At the spin-polarized r2SCAN+rVV10 on geometries relaxed without spin level, the Pt(111)/wz-Al$_{0.67}$Sc$_{0.33}$N(0001)/Pt(111) heterostructure under short-circuit conditions (8 cation planes thick, ordered alloy with zigzag chains of the rarer cation, fcc Pt strained to fit the film, abrupt single-domain model, polarized from bottom to top, with one N vacancy in the layer of cation plane 3 from the bottom, one per 55 Å², neutral cell) (remark: not checked against measurements) shows an energy of vacancy formation (uncorrected, N$_{2}$ reservoir at 0 K) of 3.96 eV.